Calculated properties

Compound	Space group	System	Theory	Remark	Heat of formation [eV/atom]
Sn₄Ir	Ccce	-	PET-MAD-S 1.6 (machine-learned potential)	-	-0.15
SrNa₂Se₂	P3̄m1	-	PET-OMat-S (machine-learned potential)	-	-1.45
PbSnPt₁₀	Pmmm	1 + 1 superlattice	PET-OMat-S (machine-learned potential)	-	-0.12
NbWIr6	P-6m2	1 + 1 superlattice	GGA-PBEsol	-	-0.50
BiNiRhSrSb	P4/nmm	1 + 1 superlattice	AM05	doubtful: it includes the strain energy of another functional's geometry	-0.46
BiInSe₂	R3̄m	-	GGA-PBEsol	-	-0.38
Ga₃CdCa	I4̄m2	-	r²SCAN	-	-0.38
ZnAuSr	Pnma	-	HSE	-	-0.55